## NbTa5(100) surface (space group No. 10), 8.5 Å slab
DFT-PBEsol results
electron work function: 3.90 eV

## L10 AgAu (space group P4/mmm)
PET-MAD-S 1.6 (machine-learned potential) results
bulk modulus B: 104 GPa

## Al2CoRu(110) surface (space group No. 123), 8.2 Å slab
DFT-PBE results
remark: doubtful: it includes the strain energy of another functional's geometry
surface energy σ: 2.17 J m⁻²

## hexagonal-diamond Ge (space group P63/mmc), (0001) surface, 13.4 Å film, hydrogen-capped
DFT-PBE results
electron work function: 4.31 eV

## Pd5CdAs (space group P4/mmm)
DFT-PBE results
density of states within about 0.4 eV of the Fermi energy: 0.379 states/eV per atom

## CuO2Sn (space group No. 99), ultrathin sheet, 3-layer
DFT (LDA) results
remark: doubtful
density of states within about 0.2 eV of the Fermi energy: 0.363 states/eV per atom

## Mg4SiGe3N8 (space group P1)
DFT-PBE results
average bond length from Si to its 4 closest atoms: 1.777 Å

## VW2 (space group No. 69)
MACE-MPA-0 (machine-learned potential) results
volume per atom: 15.4 Å3/atom